DFT results

DFT (PBEsol) run on orthorhombic calcium dibromide, ε_biax = +2.4% in the (100) plane, all other strains zero finished: harmonic mean of the directional hole effective masses = 1.341 m₀, strain energy = 5.129 meV per atom, avg. in-plane stress (+ = tension) = 1.133 GPa
r²SCAN+D3(BJ) run on F2 H1 P1 (P212121), ε_biax = -1.5% in the (001) plane finished: harmonic mean of the directional hole effective masses = 1.051 m₀, strain energy = 1.356 meV per atom, avg. in-plane stress (+ = tension) = -0.546 GPa
DFT (r2SCAN) run on Br1 Pb2 Sb1 (P3m1) finished: harmonic mean of the directional hole effective masses = 0.808 m₀
RPBE run on Ca2ScTaO6 (I4/m) (remark: doubtful) finished: harmonic mean of the directional hole effective masses = 0.840 m₀